Calculations on O vacancy in Na2Ba2UO2S4 in P-1 with r2SCAN with HSE06 band edges (remark: further charges may be stable) yield an emission width at 300 K (hole capture at charge 0) of 0.42 eV.
With r2SCAN+rVV10, we obtain for AlGa$_2$AsTe$_3$(001) in Cm, No. 8 (outermost layer a half-occupied layer of Ga, subsurface Te, from the bulk band edges) an electron affinity of 4.6 eV.
With r²SCAN, we obtain for Cu$_3$PSe$_2$S$_2$(110) in Pmn2$_1$, No. 31 (outermost layer Cu, subsurface Se, from the bulk band edges) an electron affinity of 4.0 eV.
With HSE, we obtain for a Si vacancy defect in 4H-silicon carbide in P6$_3$mc, No. 186 (2a site at (0, 0, 0)) an emission width at 300 K (electron capture at charge +2) of 0.43 eV.